{"compound": "zirconium rhodium germanide (Zr4RhGe)", "space_group": "I422", "method": "r2SCAN", "field gradient Vzz (Zr) [×10²¹ V/m²]": 6.08, "field gradient's asymmetry (Zr)": 0.64, "quadrupole coupling size (Zr) [MHz]": 25.9, "highest NQR line (Zr) [MHz]": 7.27, "field gradient Vzz (Rh) [×10²¹ V/m²]": -5.94, "field gradient's asymmetry (Rh)": 0.00}
{"compound": "potassium thorium plutonium selenide (K4ThPu3Se8)", "space_group": "R-3m", "method": "r2SCAN+rVV10", "field gradient Vzz (Th) [×10²¹ V/m²]": 8.72, "field gradient's asymmetry (Th)": 0.00, "quadrupole coupling size (Th) [MHz]": 656, "highest NQR line (Th) [MHz]": 197}
{"compound": "HfMoCo4 intermetallic", "space_group": "F-43m", "method": "r2SCAN", "field gradient Vzz (Hf) [×10²¹ V/m²]": 0.00, "field gradient Vzz (Mo) [×10²¹ V/m²]": 0.00, "field gradient Vzz (Co) [×10²¹ V/m²]": -3.85, "field gradient's asymmetry (Co)": 0.00, "quadrupole coupling size (Co) [MHz]": 39.1, "highest NQR line (Co) [MHz]": 8.39}
{"compound": "Gd3NCl6", "space_group": "P-1", "method": "r2SCAN", "field gradient Vzz (N) [×10²¹ V/m²]": 0.62, "field gradient's asymmetry (N)": 0.90, "quadrupole coupling size (N) [MHz]": 0.306, "highest NQR line (N) [MHz]": 0.299}
{"compound": "Cu5SiSb", "space_group": "P4/mmm", "method": "r2SCAN", "field gradient Vzz (Si) [×10²¹ V/m²]": 3.41, "field gradient's asymmetry (Si)": 0.00, "field gradient Vzz (Sb) [×10²¹ V/m²]": -13.0, "field gradient's asymmetry (Sb)": 0.00, "quadrupole coupling size (Sb) [MHz]": 170, "highest NQR line (Sb) [MHz]": 51.1}
{"compound": "MnNb(PO4)2", "space_group": "P21/m", "method": "r2SCAN+U", "field gradient Vzz (Mn) [×10²¹ V/m²]": -8.82, "field gradient's asymmetry (Mn)": 0.57, "quadrupole coupling size (Mn) [MHz]": 70.4, "highest NQR line (Mn) [MHz]": 20.0, "field gradient Vzz (Nb) [×10²¹ V/m²]": -12.7, "field gradient's asymmetry (Nb)": 0.19}
{"compound": "Mn3Pd4Ga intermetallic", "space_group": "I4/mmm", "method": "r2SCAN", "field gradient Vzz (Pd) [×10²¹ V/m²]": 5.04, "field gradient's asymmetry (Pd)": 0.55, "quadrupole coupling size (Pd) [MHz]": 80.5, "highest NQR line (Pd) [MHz]": 22.9, "field gradient Vzz (Ga) [×10²¹ V/m²]": -1.16, "field gradient's asymmetry (Ga)": 0.00}
{"compound": "Yb3GeO", "space_group": "Pnma", "method": "r2SCAN", "field gradient Vzz (Ge) [×10²¹ V/m²]": 4.50, "field gradient's asymmetry (Ge)": 0.71, "quadrupole coupling size (Ge) [MHz]": 21.3, "highest NQR line (Ge) [MHz]": 3.40, "field gradient Vzz (O) [×10²¹ V/m²]": 0.25, "field gradient's asymmetry (O)": 0.25}
{"compound": "Ag3MnI2F6", "space_group": "C2/m", "method": "r2SCAN+U", "field gradient Vzz (Mn) [×10²¹ V/m²]": 0.46, "field gradient's asymmetry (Mn)": 0.17, "quadrupole coupling size (Mn) [MHz]": 3.67, "highest NQR line (Mn) [MHz]": 1.10, "field gradient Vzz (I) [×10²¹ V/m²]": -30.5, "field gradient's asymmetry (I)": 0.11}
{"compound": "strontium cobalt silicide (SrCo3Si2)", "space_group": "P6/mmm", "method": "r2SCAN", "field gradient Vzz (Sr) [×10²¹ V/m²]": 11.4, "field gradient's asymmetry (Sr)": 0.00, "quadrupole coupling size (Sr) [MHz]": 84.3, "highest NQR line (Sr) [MHz]": 14.1, "field gradient Vzz (Co) [×10²¹ V/m²]": -3.50, "field gradient's asymmetry (Co)": 0.01}
{"compound": "ScMgAl2 intermetallic", "space_group": "P4/mmm", "method": "r2SCAN", "field gradient Vzz (Sc) [×10²¹ V/m²]": -0.56, "field gradient's asymmetry (Sc)": 0.00, "quadrupole coupling size (Sc) [MHz]": 2.95, "highest NQR line (Sc) [MHz]": 0.633, "field gradient Vzz (Mg) [×10²¹ V/m²]": 0.47, "field gradient's asymmetry (Mg)": 0.00}
{"compound": "strontium niobium molybdenum oxide (Sr2NbMoO6)", "space_group": "P21/c", "method": "r2SCAN+U", "field gradient Vzz (Sr) [×10²¹ V/m²]": -3.75, "field gradient's asymmetry (Sr)": 0.92, "quadrupole coupling size (Sr) [MHz]": 27.6, "highest NQR line (Sr) [MHz]": 4.27, "field gradient Vzz (Nb) [×10²¹ V/m²]": 0.56, "field gradient's asymmetry (Nb)": 0.79}
{"compound": "Pr2Ni2In intermetallic", "space_group": "P4/mbm", "method": "r2SCAN", "field gradient Vzz (Ni) [×10²¹ V/m²]": 5.71, "field gradient's asymmetry (Ni)": 0.07, "quadrupole coupling size (Ni) [MHz]": 22.4, "highest NQR line (Ni) [MHz]": 11.2, "field gradient Vzz (In) [×10²¹ V/m²]": 6.32, "field gradient's asymmetry (In)": 0.00}
{"compound": "weberite-type Na2NiAlF7", "method": "r2SCAN+U", "field gradient Vzz (Ni) [×10²¹ V/m²]": -1.81, "field gradient's asymmetry (Ni)": 0.05, "quadrupole coupling size (Ni) [MHz]": 7.07, "highest NQR line (Ni) [MHz]": 3.54, "field gradient Vzz (Al) [×10²¹ V/m²]": 0.51, "field gradient's asymmetry (Al)": 0.13}
{"compound": "potassium gallium chloride (KGa3Cl8)", "space_group": "C2/m", "method": "r2SCAN+rVV10", "field gradient Vzz (K) [×10²¹ V/m²]": -1.82, "field gradient's asymmetry (K)": 0.56, "quadrupole coupling size (K) [MHz]": 2.66, "highest NQR line (K) [MHz]": 1.40}
{"compound": "Rb2ZrW3O12", "space_group": "R-3m", "method": "r2SCAN", "field gradient Vzz (Rb) [×10²¹ V/m²]": -0.132, "field gradient's asymmetry (Rb)": 0.00, "quadrupole coupling size (Rb) [MHz]": 0.426, "highest NQR line (Rb) [MHz]": 0.213, "field gradient Vzz (Zr) [×10²¹ V/m²]": -1.43, "field gradient's asymmetry (Zr)": 0.00}